Calculated properties

Within r2SCAN meta-GGA, rhombohedral MgAg4Sb2 (No. 166) is found to have a calculated band gap with spin-orbit coupling of 0.00 eV.

orthorhombic MnCoPt3 (No. 63) was studied in r2SCAN meta-GGA, where its mean Bader charge (Mn) equals 1.02 e, its mean Bader charge (Co) equals 0.55 e and its mean Bader charge (Pt) equals -0.52 e.

Within r2SCAN meta-GGA, orthorhombic LaPd2Al10 (No. 69) is found to have a calculated band gap of 0.00 eV.

orthorhombic vanadium(V) oxyfluoride (No. 33) was studied in r2SCAN+rVV10, where its nearest neighbours (V–O) equals 1.57 Å and its nearest neighbours (V–F) equals 1.73 Å.

Cu2GeSe4 (I-42m) was studied in r2SCAN meta-GGA, where its elastic constant (C11) equals 44.4 GPa, its elastic constant (C12) equals 32.2 GPa, its elastic constant (C13) equals 40.7 GPa, its elastic constant (C33) equals 60.2 GPa, its elastic constant (C44) equals 18.8 GPa and its elastic constant (C66) equals 17.9 GPa.

rhombohedral Am2BrF4 (No. 166) was studied in r2SCAN meta-GGA, where its volume equals 17.3 Å³ per atom.

Within r2SCAN+rVV10, tetragonal KPb2Br5 (No. 140) is found to have an electron effective mass of 0.55 electron masses.

tetragonal Ra2FeNpO6 (No. 139) was studied in r2SCAN+U, where its sizes of spin moments (with spin-orbit coupling, Fe) equals 3.37 μB, its sizes of spin moments (with spin-orbit coupling, Np) equals 1.07 μB and its net spin moment (with spin-orbit coupling) equals 4.94 μB per formula unit.